DFT results

crystal	space group	case	method	result
Pb7STe6	C2/m	Sn substituting for Pb (site 4 of 4), 1 in 21	r2SCAN	unit cell dimension a 7.893 Å; cell parameter along the b axis 4.559 Å; unit cell dimension c 26.16 Å; ⟨d_NN⟩ (dopant site, 6-fold coordination) 3.199 Å; per-atom volume change ΔV/V_0 -0.379 %
HfAuAl	P-62m	-	r2SCAN	unit cell dimension a 6.777 Å; unit cell dimension c 4.108 Å; crystallographic density D_x 12.27 g/cc; mean nearest-neighbor separation 2.682 Å; closest atom–atom distance 2.591 Å
ZnHgCd2Te4	R3m, rhombohedral	arsenic-on-tellurium substitution (next to 1 Cd and 3 Hg), 1 of 16 replaced	r2SCAN	unit cell dimension a 4.522 Å; unit cell dimension c 44.77 Å; ⟨d_NN⟩ (dopant site, 4-fold coordination) 2.583 Å; per-atom volume change ΔV/V_0 -1.679 %
RhCa8	Fm-3m, cubic	-	r2SCAN	unit cell dimension a 11.21 Å; crystallographic density D_x 1.997 g/cc; mean nearest-neighbor separation 3.021 Å; closest atom–atom distance 2.752 Å
tetragonal rutile vanadium dioxide	-	silver-on-vanadium substitution, 1 of 8 replaced	r2SCAN	unit cell dimension a 4.605 Å; unit cell dimension c 2.946 Å; ⟨d_NN⟩ (dopant site, 6-fold coordination) 2.215 Å; per-atom volume change ΔV/V_0 6.844 %
GaCoFeRu	F-43m, cubic	zinc-on-cobalt substitution, 12.5% Zn substitution	r2SCAN	unit cell dimension a 5.862 Å; ⟨d_NN⟩ (dopant site, 8-fold coordination) 2.608 Å; per-atom volume change ΔV/V_0 0.815 %
Sn2Ge2SSe7	P1, triclinic	-	r2SCAN+D3(BJ)	unit cell dimension a 3.689 Å; cell parameter along the b axis 6.406 Å; unit cell dimension c 12.85 Å
Ag2BeSiS4	I-4, tetragonal	gallium-on-silicon substitution, 1 of 5 replaced	r2SCAN	unit cell dimension a 5.624 Å; unit cell dimension c 9.729 Å; ⟨d_NN⟩ (dopant site, 4-fold coordination) 2.272 Å; per-atom volume change ΔV/V_0 0.652 %
Ac2NOCl	P3m1, trigonal	-	HSE06	unit cell dimension a 4.218 Å; unit cell dimension c 7.581 Å
anti-rutile dititanium nitride	-	cadmium-on-titanium substitution, 1 of 16 replaced	r2SCAN	unit cell dimension a 4.974 Å; unit cell dimension c 3.042 Å; ⟨d_NN⟩ (dopant site, 3-fold coordination) 2.335 Å; per-atom volume change ΔV/V_0 2.148 %
3R delafossite CuYO2	-	lanthanum-on-yttrium substitution, 1 of 7 replaced	r2SCAN	unit cell dimension a 3.577 Å; unit cell dimension c 16.99 Å; ⟨d_NN⟩ (dopant site, 6-fold coordination) 2.420 Å; per-atom volume change ΔV/V_0 2.471 %
Al5In2P4Sb3	Cm, monoclinic	-	r2SCAN	unit cell dimension a 13.82 Å; cell parameter along the b axis 4.151 Å; unit cell dimension c 12.46 Å
MgSn5Te6	C2/m	-	r2SCAN	unit cell dimension a 7.728 Å; cell parameter along the b axis 13.39 Å; unit cell dimension c 7.743 Å; crystallographic density D_x 6.084 g/cc; mean nearest-neighbor separation 3.086 Å; conventional unit cell angle β 109.5 deg
Ga3In5Se6S2	P3m1, trigonal	-	r2SCAN+D3(BJ)	unit cell dimension a 3.878 Å; unit cell dimension c 33.04 Å
ordered Ba0.5Ca0.5Au	P4/mmm, tetragonal	-	r2SCAN	unit cell dimension a 3.805 Å; unit cell dimension c 7.550 Å; crystallographic density D_x 8.679 g/cc; mean nearest-neighbor separation 3.205 Å; closest atom–atom distance 3.113 Å
NbTlBa2O6	R-3, rhombohedral	-	r2SCAN	unit cell dimension a 5.970 Å; unit cell dimension c 14.54 Å
Zn3HgCdTe5	P1, triclinic	-	r2SCAN	unit cell dimension a 4.434 Å; cell parameter along the b axis 6.317 Å; unit cell dimension c 11.75 Å
CsCl-type RuTi	-	sodium-on-titanium substitution, 6.25% Na substitution	r2SCAN	unit cell dimension a 3.070 Å; ⟨d_NN⟩ (dopant site, 8-fold coordination) 2.733 Å; per-atom volume change ΔV/V_0 0.345 %
antiperovskite Co3MgC	-	copper-on-magnesium substitution, 25% Cu substitution	PBEsol	unit cell dimension a 3.715 Å; ⟨d_NN⟩ (dopant site, 12-fold coordination) 2.590 Å; per-atom volume change ΔV/V_0 -1.033 %
Ga3Ba2Si	Fmmm, orthorhombic	germanium-on-silicon substitution, 1 of 4 replaced	r2SCAN	unit cell dimension a 8.692 Å; cell parameter along the b axis 10.27 Å; unit cell dimension c 15.04 Å; ⟨d_NN⟩ (dopant site, 3-fold coordination) 2.541 Å; per-atom volume change ΔV/V_0 0.408 %
AlHf4P	I422, tetragonal	niobium-on-hafnium substitution, 1 of 16 replaced	r2SCAN	unit cell dimension a 6.558 Å; unit cell dimension c 5.183 Å; ⟨d_NN⟩ (dopant site, 15-fold coordination) 3.154 Å; per-atom volume change ΔV/V_0 -0.960 %
AlInO3	R3, rhombohedral	tin-on-aluminum substitution (site 2 of 2), 1 of 8 replaced	PBEsol	unit cell dimension a 5.153 Å; unit cell dimension c 14.94 Å; ⟨d_NN⟩ (dopant site, 6-fold coordination) 2.103 Å; per-atom volume change ΔV/V_0 2.437 %
Ga5ScN6	P3m1, trigonal	arsenic-on-nitrogen substitution (site 2 of 6), 1 of 18 replaced	HSE06	unit cell dimension a 3.266 Å; unit cell dimension c 15.98 Å; ⟨d_NN⟩ (dopant site, 4-fold coordination) 2.421 Å; per-atom volume change ΔV/V_0 3.663 %
rock salt niobium(IV) carbide	Fm-3m, cubic	indium-on-niobium substitution, 1 of 16 replaced	r2SCAN	unit cell dimension a 4.500 Å; ⟨d_NN⟩ (dopant site, 6-fold coordination) 2.304 Å; per-atom volume change ΔV/V_0 1.228 %